According to PBEsol + Landauer transport, the Σ3 (111) twin boundary in B20 CoSi (remark: the same calculation in r2SCAN missed its lab check on pure metals' clean boundaries; sensitive to the cell, as the crystal has few channels; may not be converged; its magnetic state is unsure) has a spin-resolved specific resistance (spin up) of 41.7 fΩ m² and a spin-down resistance-area product of 65.5 fΩ m².
According to r2SCAN on HSE06 geometries, Cl on N's site in wurtzite AlN (P63mc) (charge +1, spin 1/2, about Cs symmetry, nucleus: Al with 4 N at 1.86 to 1.90 Å, 4.91 Å from the atom with the most spin, mean of 2 alike) has a ²⁷Al nuclear quadrupole coupling constant (NQCC) of 2.44 MHz and a Voronoi atomic spin population ρ of 0.011 electrons.
At the r2SCAN-D4/SMD//B3LYP-D4 level, the aqueous oxidation of the Ge-H bond of GeH(GeH3)2-H (a cluster model of germanium) by H2O2 with HCl (3 more explicit waters, c(etchant) = 1 mol/L, etchant preassembled, oxidation in one step) (remark: this method missed its lab check; the change with temperature is unreliable; B3LYP-D4 and ωB97M-V disagree, so the saddle may be misplaced; ωB97M-V's barriers for Ge and SiGe are far above those from measured etch rates) shows a log10 of the per-bond transition state theory rate in s⁻¹ at 80 °C with 1 M preformed etchant complex of 0.5.
According to DFT-HSE06, the Ni_La defect in hexagonal lanthanum sesquioxide (P-3m1) (lowest-energy structure taken separately for each charge) (remark: the supercell may bias an open shell's anisotropy; not checked against measurements) has a slope of the defect formation energy versus biaxial strain in the (001) plane (tensile positive) for charge state 0 of 176 meV/%, a minimum ∂E_form/∂ε over orientations, uniaxial tension along [100] with lateral relaxation, charge state 0 of 29 meV/% and a maximum ∂E_form/∂ε over orientations, uniaxial tension along [100] with lateral relaxation, charge state 0 of 31 meV/%.
At the a collision-limit estimate on r2SCAN-D4//PBE0-D3(BJ) level, the gas-phase reaction SiMe3(NMe2) → SiMe2(NMe2) + Me (remark: not checked against measurements) shows a log₁₀ of the upper-bound high-pressure-limit rate coefficient in s⁻¹ at 200 °C of -19.7, a log₁₀ of the upper-bound high-pressure-limit rate coefficient in s⁻¹ at 300 °C of -13.0 and a log₁₀ of the upper-bound high-pressure-limit rate coefficient in s⁻¹ at 400 °C of -8.3.
At the LAK on r2SCAN geometries level, a Zn atom (bonded to 4 O; 2.62 Å from the defect) at interstitial H (charge +1; as a hydroxyl; nearest metals Zn at 2.5 Å, Zn at 2.5 Å, Zn at 2.6 Å, Zn at 2.6 Å and Zn at 2.6 Å) in non-crystalline In-Zn oxide of metal composition In:Zn = 1:3 (remark: such values missed their lab check; a learned potential made the glass; includes a lasting rearrangement of the glass) shows a ⁶⁷Zn quadrupole coupling C_Q (eQV_zz/h) of 28.5 MHz.
According to HSE06-D3(BJ)//r2SCAN+rVV10, the reaction C3H7Cl2Si* + H2O → C3H8Cl2OSi + H* at a full inhibitor layer of trichloro(propyl)silane (bound by Si(nPr)Cl3 + H* → SiC3H7Cl2* + HCl; 2.5 per nm²) on amorphous HfO2 with 6.7×10¹⁴ OH/cm² (1.19 nm² periodic slab model) (remark: r2SCAN+rVV10 missed its lab check on layers' densities and losses; a higher saddle may lie on the way; a lower path may exist; one patch of a glass that a learned potential made; other bonds change too) has an E_TS − E_IS, with the adsorbed state as initial state (IS) of 1.59 eV and an energy of the transition state with respect to the separated reactants of 0.89 eV.
At the r2SCAN-D4/SMD//B3LYP-D4 level, the aqueous cleavage of the Sn-O bond of Sn(OH)3-OGa(OH)2(H2O) (a cluster model of an oxide of In, Ga, Zn or Sn, such as IGZO or ITO) by HF with H3O⁺ (3 further explicit waters, etchant at 1 mol/L, its parts already together, a path on which the metal first binds the new group) (remark: this method missed its lab check; in ωB97M-V/SMD it lies below a neighboring minimum, so is no barrier from that side; includes the metal's uptake of water; the metal may hold too few waters; forms with a further bridge, which can be much lower, were left out) shows a ΔG(separated reactants → TS2) at 25 °C with 2 H transfers in TS2 of -80.6 kJ mol⁻¹.